Calculated properties

[r2SCAN+rVV10] a free-standing (001) film of 2 cation layers cut from antipolar orthorhombic (Pbca) Hf0.5Zr0.5O2, indexed on a 10.0 × 5.2 × 5.1 Å cell, Hf and Zr in alternate planes, bare (remark: not checked against measurements; the film left that phase as it relaxed, and what it became depends on the search): mean cation Bader charge in cation layer 1 (counted from the face with the higher vacuum level) = 2.58 e, mean cation Bader charge in cation layer 2 (counted from the face with the higher vacuum level) = 2.60 e
[r2SCAN on r2SCAN+rVV10 geometries] hydroxylated monoclinic HfO2(-111) surface (2.3 terminal OH/nm², 2.3 bridging OH/nm²), surface O atom (bonded to 3 Hf, and to Hf of the adsorbate; 1.2 Å below the adsorbate-free surface's top heavy atom) beside the adsorbed product of the step O-Hf(NEtMe)3* + O3 → O-Hf(NEtMe)2(NMeCHMe-OOOH)* (earlier: Hf(NEtMe)4 binds at O-H and loses NEtMe as HNEtMe), 0.76 nm⁻² coverage (remark: the product may have lower forms): Bader charge of O (ground state) = -1.37 e, Bader charge of O (with the core hole, counting its charge) = -0.84 e